Zr2Sn3S3Se7 [P1]; rVV10 (remark: doubtful: it relaxed to a cell whose proportions differ from the given one's by over 8%); electronic DOS in a window of about ±0.4 eV centered on the Fermi energy: 0.274 states/eV per atom
Zr$_{5}$Ru$_{4}$Ni(101) [#123], 9.5 Å thick; r2SCAN+rVV10; WF: 3.73 eV
Ti$_{3}$Rh(001) [#63], 8.8 Å thick; rev-vdW-DF2; computed band-gap energy: 0.00 eV
TaIr [#51]; PBEsol; electronic DOS in a window of about ±0.4 eV centered on the Fermi energy: 0.766 states/eV per atom
SrGeSe3 [C2/m], (001) surface, 4.7 Å film; HSE06; ionization energy: 6.11 eV
orthorhombic SrZrO$_{3}$ [#62]; AM05; computed width of the largest electronic gap close to E$_{F}$: 3.638 eV; computed ε(lowest unoccupied) − ε(highest occupied): 3.638 eV
Cs3H5Mn [I4/mcm, tetragonal], Rb replacing Cs (Rb_Cs) (8-fold site), 1-in-12 replacement; r2SCAN+rVV10; substitution energy: 0.10 eV
U2Pt2In [P4/mbm], Cd substituting for In, 16.7% Cd; PBEsol (remark: not the ground state); electronic DOS in a window of about ±0.4 eV centered on the Fermi energy: 2.439 states/eV per atom; spin polarization near the Fermi level: 63.05 %; total magnetic moment per cell: 20.48 Bohr magnetons; maximum atom-resolved spin moment: 1.537 Bohr magnetons
Au3Cu2Zn3 [P-62m], (10-10) surface, 18.1 Å film; LDA (remark: doubtful: it includes the strain energy of another functional's geometry); surface energy γ: 1.76 J m⁻²
Ga3BNAs3 [Cm], (010) surface, 7.3 Å film; r2SCAN+rVV10 (remark: doubtful: it includes the strain energy of another functional's geometry); surface energy γ: 0.47 J m⁻²
LaZrTe3 [C2/m]; r2SCAN+SOC; electronic DOS in a window of about ±0.2 eV centered on the Fermi energy: 0.632 states/eV per atom
ordered PtS$_{0.75}$Se$_{1.25}$ [#8], two-dimensional structure, 1L; HSE06+D3; computed minimum direct energy gap: 2.187 eV
PtNi$_{2}$Ga [#119], neutral vacant nickel site (site 1 of 2), periodic cell with 32 atoms; PBEsol; electronic DOS in a window of about ±0.4 eV centered on the Fermi energy: 1.162 states/eV per atom
Mg2SeTe [Cm], As substituting for Se (site 2 of 2), 1 in 12; DD-r2SCANH (remark: doubtful); computed width of the largest electronic gap close to E$_{F}$: 1.866 eV
AgCu2, (11-20) film, about 8 Å thick ({211} on the underlying cubic axes), with Pt for the outermost Ag; PBEsol (remark: doubtful); WF: 4.89 eV
In$_{2}$PbF$_{4}$ [#139], two-dimensional structure, 1L; r2SCAN; E$_{vac}$ − E$_{CBM}$: 2.51 eV